Computed values

Within HSE06-D3(BJ)//r2SCAN+rVV10 with a ωB97M-V cluster correction, the etch step (*Si)2(*SiH)Si(NH2) + HF(g) + H2O(g) → (*Si)2SiF(NH2) + *SiH2 + H2O(g) (HF breaking the Si-Si dimer bond, with H2O as the proton's relay) on Si(100)-(2×1) surface with one NH₂ and one H per dimer (all NH₂ on the same side of the dimer row) (periodic slab with a lateral area of 1.18 nm²) (remark: r2SCAN+rVV10 missed its lab check on barriers) is found to have an activation energy Ea with respect to the adsorbed reactant state of 2.18 eV, an ETS (relative to separated reactants) of 0.94 eV and a ΔE‡_rev (adsorbed products → TS) of 2.94 eV.